According to PBE0-D3(BJ)//ωB97X-D3(BJ), the gas-phase ion-pair formation e⁻ + Te(OH)(OtBu) → Te(OtBu)⁺ + OH⁻ + e⁻ (remark: not checked against measurements) has a thermochemical threshold at 0 K of 9.07 eV. At the r2SCAN-D4//ωB97X-D3(BJ) level, the gas-phase dissociative ionization e⁻ + VEt3(OH) → VEt2(OH)⁺ (rearranged) + C2H5 + 2 e⁻ (remark: not checked against measurements) shows a thermochemical threshold at 0 K of 8.26 eV. At the PBE0-D3(BJ)//ωB97X-D3(BJ) level, the gas-phase dissociative electron attachment e⁻ + HfCl4(NCMe) → HfCl3(NCMe) + Cl⁻ (NCMe: acetonitrile) (remark: not checked against measurements) shows a thermochemical threshold at 0 K of 0.87 eV. According to CCSD(T)//ωB97X-D3(BJ), the gas-phase ion-pair formation e⁻ + ZrCl3(OAc) → ZrCl2(OAc)⁺ + Cl⁻ + e⁻ (remark: not checked against measurements) has a thermochemical threshold at 0 K of 7.96 eV.